DFT results

Crystal; Symmetry; Case; Functional; Result
CuAlSn2; Imm2; -; r2SCAN; "density ρ 5.46 g/cm3; E_hull (compound itself excluded from the hull) 258 meV atom⁻¹; cohesion energy 3.36 eV atom⁻¹; total DOS at the Fermi energy 0.16 per eV per atom"
Hg3Cd4Te6I2; P3m1; -; r2SCAN+rVV10; "density ρ 6.44 g/cm3; E_hull (compound itself excluded from the hull) 44 meV atom⁻¹; cohesion energy 2.07 eV atom⁻¹"
BeSn2N2; P21; -; r2SCAN+rVV10; "density ρ 6.10 g/cm3; cohesion energy 4.36 eV atom⁻¹"
Ba2OsC2; P4122; -; r2SCAN; "density ρ 6.65 g/cm3; E_hull (compound itself excluded from the hull) 65 meV atom⁻¹; cohesion energy 5.51 eV atom⁻¹; total DOS at the Fermi energy 0.27 per eV per atom"
ordered Sn0.5Si0.5O2; P21; -; r2SCAN+rVV10; "density ρ 4.87 g/cm3; E_hull (compound itself excluded from the hull) 61 meV atom⁻¹; cohesion energy 5.72 eV atom⁻¹"
Nb7Al; Pm-3; spin-unpolarized; r2SCAN; "density ρ 7.86 g/cm3; cohesion energy 6.19 eV atom⁻¹; total DOS at the Fermi energy 0.90 per eV per atom"
Y3O4; C2/c; -; r2SCAN; "density ρ 5.00 g/cm3; E_hull (compound itself excluded from the hull) 98 meV atom⁻¹; cohesion energy 6.98 eV atom⁻¹"
RuIrO5; P21/c; -; r2SCAN+U+rVV10; "density ρ 8.42 g/cm3; E_hull (compound itself excluded from the hull) 81 meV atom⁻¹; total DOS at the Fermi energy 0.25 per eV per atom"
CaReO3; Pnma; -; r2SCAN; "density ρ 7.78 g/cm3; E_hull (compound itself excluded from the hull) 44 meV atom⁻¹; cohesion energy 5.94 eV atom⁻¹"
Sc2InN3; I4/mmm; -; r2SCAN; "density ρ 5.79 g/cm3; E_hull (compound itself excluded from the hull) 66 meV atom⁻¹; cohesion energy 5.56 eV atom⁻¹"
Nb7Ge3; P21/m; -; r2SCAN; "density ρ 8.37 g/cm3; E_hull (compound itself excluded from the hull) 5 meV atom⁻¹; cohesion energy 6.12 eV atom⁻¹; total DOS at the Fermi energy 0.46 per eV per atom"
MgCdSi; P6/mmm; -; r2SCAN; "density ρ 4.76 g/cm3; E_hull (compound itself excluded from the hull) 305 meV atom⁻¹; cohesion energy 2.28 eV atom⁻¹; total DOS at the Fermi energy 0.37 per eV per atom"